{"formula": "monoclinic Tl₃Mg₂SbS₆", "sg": "C2/m, No. 12", "xc": "r2SCAN + spin-orbit coupling", "energy separation of the spin-split valence bands [meV]": 0.00, "valence-band spin-splitting constant [eV Å]": 0.00, "CB spin splitting [meV]": 0.00, "conduction-band spin-splitting coefficient α [eV Å]": 0.00}
{"formula": "tetragonal La₂Pd₄Zn₃Sn", "sg": "P4̄m2, No. 115", "xc": "r2SCAN meta-GGA", "plasma energy [eV]": 4.04, "√⟨v_F²⟩ [×10⁵ m/s]": 4.66, "figure of merit ρ0λ [×10⁻¹⁶ Ω m²]": 15.4, "smallest principal plasma frequency [eV]": 2.66, "max. plasma freq. [eV]": 4.58, "ρλ product along the best axis [×10⁻¹⁶ Ω m²]": 12.0}
{"formula": "trigonal C₆H₁₅SSb", "sg": "P31c, No. 159", "xc": "r2SCAN+rVV10 shifted to the HSE06 gap", "direct optical absorption onset E_onset at 1 μm⁻¹ [eV]": 4.98, "theoretical absorption onset relative to the band gap [eV]": 0.07, "direct optical absorption onset E_onset at 10 μm⁻¹ [eV]": 5.09, "α_direct at λ = 589 nm [per μm]": 0.00, "ideal solar cell efficiency η (thickness L = 0.5 μm, direct absorption) [%]": 0.0}
{"formula": "Sc8AgTe3", "sg": "Pm", "xc": "r2SCAN meta-GGA", "tellurium 5p occupation number per atom": 4.6, "centre of gravity of the occupied Te 5p states with respect to the Fermi energy [eV]": -4.41}
{"formula": "monoclinic Rb₂CdP₂S₆", "sg": "P2₁/c, No. 14", "xc": "r2SCAN+rVV10", "electron effective mass me* at 9° from a [m_e]": 0.66, "effective electron mass in the b direction [m_e]": 0.85, "electron effective mass along a direction 9° from the reciprocal axis c* [m_e]": 1.4}
{"formula": "orthorhombic Ru₂P (diruthenium phosphide)", "sg": "Pnma, No. 62", "xc": "r2SCAN meta-GGA", "second-order elastic constant C11 [GPa]": 412, "second-order elastic constant C12 [GPa]": 179, "second-order elastic constant C13 [GPa]": 246, "second-order elastic constant C22 [GPa]": 386, "second-order elastic constant C23 [GPa]": 163, "second-order elastic constant C33 [GPa]": 339}
{"formula": "TlCrGe2Cl8", "sg": "P-3", "xc": "r2SCAN+U+rVV10", "E_above_hull [meV per atom]": 40, "ρ_calc [g/cm^3]": 3.81, "formation energy E_f calculated with spin–orbit coupling (SOC) [eV atom⁻¹]": -1.071}
{"formula": "monoclinic KHfS₂F", "sg": "P2₁/m, No. 11", "xc": "r2SCAN shifted to the HSE06 gap", "index of refraction at 589 nm approximately perpendicular to the bc-plane": 1.98, "refractive index at 589 nm at 7° to the c axis": 2.22, "refractive index n along [010] at λ = 589 nm": 2.55}